First-principles data

When the SiH₃–H bond-breaking step SiH₄* → SiH₃* + H* on Si-terminated NbSi₂(101̄2) with 7.8 CH₃O nm⁻² preadsorbed (periodic surface cell of 1.53 square nanometres) is calculated with r2SCAN+rVV10//rev-vdW-DF2 (remark: the same calculation in rev-vdW-DF2 missed its lab check on clean surfaces' barriers; the surface itself rearranges; the layer rearranges into a higher form than its reference, and a lower one may exist; no saddle was found on the path), the energy of the proposed path's top above the separately adsorbed products is 0.52 eV and the energy of the proposed path's top relative to the gas-phase reactant is 0.35 eV.
When the reaction BH3* → BH2* + H* on Ir(111) precovered with 3.1 acac per nm² (1.61 nm² cell, acac: acetylacetonate) is calculated with optB88-vdW//rev-vdW-DF2 (remark: the same calculation in rev-vdW-DF2 missed its lab check on clean surfaces' barriers; the layer rearranges into a lower form than its reference; an adsorbed state may be short-lived; the layer has a lower arrangement that the search missed; the search may have missed a lower arrangement of the layer; no saddle was found on the path; further bonds break past the saddle; the top lies below the separated reactants or products), the energy of the proposed path's top above the separately adsorbed products is -0.08 eV.
We ran RPBE//rev-vdW-DF2 on the surface step SiH₃Cl* → SiH₃* + Cl* on the Ni termination of δ-Ni₂Si(100) (cell axes b < a < c) covered beforehand with 5.7 CO per nm² (periodic surface cell of 1.05 square nanometres) (remark: the layer rearranges into a higher form than its reference, and a lower one may exist; the barrier may be too high, as the path starts above the reactants' lowest state; no saddle was found on the path) and found that its energy of the proposed path's top above the separately adsorbed products is 0.99 eV.
When the reaction AlH(CH3)2* → Al(CH3)2* + H* on Al-terminated γ-TiAl(110) precovered with 3.7 CH3CH(CH3)O per nm² (periodic surface cell of 1.37 square nanometres) is calculated with rev-vdW-DF2 (remark: this method missed its lab check on clean surfaces' barriers; the layer rearranges into a higher form than its reference, and a lower one may exist; the search may have missed a lower arrangement of the layer; the barrier may be far too high, as the top wasn't joined to the reactant; no saddle, as the path falls straight to the products; further bonds break past the saddle), the energy of the proposed path's top above the separately adsorbed products is 1.49 eV.
We ran optB88-vdW//rev-vdW-DF2 on the reaction HI* → H* + I* on Rh(111) precovered with 11.9 F per nm² (1.01 nm² cell) (remark: the same calculation in rev-vdW-DF2 missed its lab check on clean surfaces' barriers; no saddle, as the path falls straight to the products) and found that its energy of the proposed path's top above the separately adsorbed products is 0.56 eV.
When the reaction Al(CH3)3* → Al(CH3)2* + CH3* on Al/Co-terminated CoAl(110) precovered with 6.6 CO per nm² (0.91 nm² cell) is calculated with r2SCAN+rVV10//rev-vdW-DF2 (remark: the same calculation in rev-vdW-DF2 missed its lab check on clean surfaces' barriers; the layer rearranges into a higher form than its reference, and a lower one may exist; no saddle, as the path falls straight to the products; the slab's lower magnetic state isn't used; DFT didn't follow the whole path; the top lies below the separated reactants or products), the energy of the proposed path's top above the separately adsorbed products is 1.06 eV and the energy of the proposed path's top relative to the gas-phase reactant is -1.00 eV.
When SiH₂I₂(ads) → SiH₂I(ads) + I(ads) on C54 TiSi₂(111) (Si termination, CH₃CH(CH₃)O precoverage 4.4 nm⁻²) (periodic surface cell of 1.36 square nanometres) is calculated with rev-vdW-DF2 (remark: this method missed its lab check on clean surfaces' barriers; the surface itself rearranges; the layer rearranges into a higher form than its reference, and a lower one may exist; the layer has a lower arrangement that the search missed; counts from the reactant's rearranged layer; the top may be too high, as its layer is in a higher form than the reactant's; the search may have missed a lower arrangement of the layer; getting through the layer probably has a higher barrier; no saddle, and the path may rise further), the energy of the proposed path's top above the separately adsorbed products is 1.08 eV.